Computed values

With HSE06 (relaxed in HSE06), we obtain for V_O filled by two H in low-density amorphous InGaZnO4 (mass density 4.75 g/cm³) (mean over sites) (remark: a learned potential made the glass; not checked against measurements; the RPA puts such levels lower in energy) a transition level below conduction band (+2/0) of -0.09 eV and a transition level below conduction band (+2/0, after any downhill hop at each charge) of -0.07 eV.
Calculations on one F atom replacing one O atom in amorphous In-Ga-Zn oxide (In:Ga:Zn atomic ratio 1:3:2) (at an O site originally bonded to Ga at 1.85 Å, Ga at 1.87 Å, Ga at 1.89 Å) with hybrid DFT (HSE06) (remark: a learned potential made the glass; not checked against measurements; one site in one model; one of its charges may have a lower form; the ion has left its site, so it's more like an interstitial near a neutral vacancy) yield a transition level below conduction band (+1/-1) of -0.21 eV.
With DFT (r2SCAN), we obtain for H interstitial in amorphous In-Sn-O (In:Sn = 5:1) (155-atom sample no. 6) (remark: a learned potential made the glass; not checked against measurements; the RPA puts such levels lower in energy) a transition level below conduction band (+1/-1, between each charge's most stable site, counting only the hydride at -1) of -1.64 eV.
Calculations on interstitial Mg in tetragonal PbTiO3 (space group P4mm) with hybrid DFT (HSE06) (remark: a lower state may be missing; the host's gap is unsure; this method missed its lab check) yield a transition level below conduction band (+2/+1) of 0.44 eV.